{"formula": "BaSrSeF2", "sg": "No. 99", "xc": "r²SCAN+rVV10", "formation enthalpy [eV/atom]": -3.4}
{"formula": "(CNS3Br)(AsF6)", "sg": "No. 2", "xc": "r²SCAN+rVV10", "calculated band gap [eV]": 1.1}
{"formula": "C4H12Br4PtS2", "sg": "P21/c", "xc": "r²SCAN+rVV10", "mean atoms-in-molecules (AIM) charge on Pt [e]": 0.61, "mean atoms-in-molecules (AIM) charge on C [e]": -0.16, "mean atoms-in-molecules (AIM) charge on H [e]": 0.09, "mean atoms-in-molecules (AIM) charge on S [e]": 0.19, "mean atoms-in-molecules (AIM) charge on Br [e]": -0.35}
{"formula": "TiVPd", "sg": "No. 129", "xc": "r2SCAN", "plasma frequency ω_p [eV]": 3.10, "Fermi velocity v_F (rms) [×10⁵ m/s]": 2.61, "bulk resistivity × electron mean free path [×10⁻¹⁶ Ω m²]": 14.9, "lowest Drude plasma frequency [eV]": 2.39, "ω_p,max [eV]": 3.40, "ρ × λ (best axis) [×10⁻¹⁶ Ω m²]": 12.3}